TaWGe in P31m, Ti substituting for Ta, 1 in 9 | HSE06 | energy of substitution: -0.38 eV
monoclinic Mo2ReS5Te in Cm, Bi_Te center, substituted fraction x = 1/4 | rVV10 | energy of substitution: 0.04 eV